## BN, recoiling N atom, hexagonal BN structure, bonded to 3 B, 192-atom cell at 0 K, at r2SCAN+rVV10's lattice, kicked about 3° off [10-10], 57° from pointing at a bonded neighbour, on a line that passes 0.1 Å from the B atom 2.9 Å ahead
r2SCAN molecular dynamics results
remark: not checked against measurements; from the kinematics of one head-on collision with a free atom
threshold Xe ion energy for any lasting displacement damage: 89.3 eV
threshold electron energy for any lasting knock-on damage: 170 keV